First-principles data

Calculations on Ir$_4$MnCa$_2$P$_3$ (P$\bar{4}$m2, no. 115) with r²SCAN (remark: not the ground state) yield a unit-cell edge length a of 4.030 angstrom and a unit cell dimension c of 10.05 angstrom. With GGA-PBEsol, we obtain for F substituting for O (site 1 of 3) in Sr2GeO4 (Ama2) (1 in 24) a unit-cell edge length a of 7.846 angstrom, a cell length b of 9.388 angstrom, a unit cell dimension c of 5.845 angstrom and a ΔV$_{atom}$/V$_{atom}$ of 0.576 %. Calculations on gallium on the cadmium site (site 4 of 4) in Hg$_3$Cd$_4$S$_6$Se (Cm, no. 8) (25% Ga) with r²SCAN yield a unit-cell edge length a of 18.09 angstrom, a cell length b of 4.245 angstrom, a unit cell dimension c of 10.18 angstrom, an average bond length at the dopant site (4 nearest neighbors) of 2.375 angstrom and a ΔV$_{atom}$/V$_{atom}$ of -1.323 %. Calculations on gallium on the copper site in delafossite CuLaO$_2$ (R$\bar{3}$m, no. 166) (1 in 8) with r²SCAN yield a unit-cell edge length a of 3.852 angstrom, a unit cell dimension c of 16.79 angstrom, an average bond length at the dopant site (2 nearest neighbors) of 1.895 angstrom and a ΔV$_{atom}$/V$_{atom}$ of -0.723 %.